N8Nd4SmTa2Tb (C2), (2 0 -1)-oriented surface
functional: r2SCAN
non-dissociative NH3 adsorption energy with the r2SCAN functional: -0.72 eV

manganese silicide Mn2Si (C2/m), (0 0 1)-oriented surface
functional: r2SCAN
non-dissociative NH3 adsorption energy with the r2SCAN functional: -1.19 eV

lanthanum monosilicide (Cmcm), (0 1 0)-oriented surface
functional: r2SCAN
non-dissociative NH3 adsorption energy with the r2SCAN functional: -0.66 eV

Eu2HfN3 (P-3m1), (10-12) surface
functional: r2SCAN
non-dissociative NH3 adsorption energy with the r2SCAN functional: -0.64 eV

YNiSn intermetallic (Pnma), (1 0 1)-oriented surface
functional: r2SCAN
non-dissociative NH3 adsorption energy with the r2SCAN functional: -1.09 eV

UZr2C3 (Immm), (103) surface
functional: r2SCAN
non-dissociative NH3 adsorption energy with the r2SCAN functional: -0.78 eV

Nb2Mn4Si5 (Ibam), (011) surface
functional: r2SCAN
non-dissociative NH3 adsorption energy with the r2SCAN functional: -1.37 eV

HfCu6Ga2Al2Ge2 (Immm), (010) surface
functional: r2SCAN
non-dissociative NH3 adsorption energy with the r2SCAN functional: -1.34 eV

CaNi4In (F-43m), (100) surface
functional: r2SCAN
non-dissociative NH3 adsorption energy with the r2SCAN functional: -0.87 eV

Sr4Zn2O (P4/nmm), (001) surface
functional: r2SCAN
non-dissociative NH3 adsorption energy with the r2SCAN functional: -0.62 eV

Fe2Ga4GeNi8Ti (P4/mmm), (1 1 0)-oriented surface
functional: r2SCAN
non-dissociative NH3 adsorption energy with the r2SCAN functional: -1.38 eV

GeS3Sc4 (Pnnm), (0 1 1)-oriented surface
functional: r2SCAN
non-dissociative NH3 adsorption energy with the r2SCAN functional: -1.14 eV

barium strontium germanide BaSrGe (Pnma), (1 0 0)-oriented surface
functional: r2SCAN
non-dissociative NH3 adsorption energy with the r2SCAN functional: -0.68 eV

normal spinel O4V2Zn, (1 0 0)-oriented surface
functional: r2SCAN
non-dissociative NH3 adsorption energy with the r2SCAN functional: -1.29 eV

yttrium gallium telluride Y5GaTe4 (R-3m), (01-12)-oriented surface
functional: r2SCAN
non-dissociative NH3 adsorption energy with the r2SCAN functional: -1.24 eV

Sm3Ni3Sb4 (I-43d), (110) surface
functional: r2SCAN
non-dissociative NH3 adsorption energy with the r2SCAN functional: -1.10 eV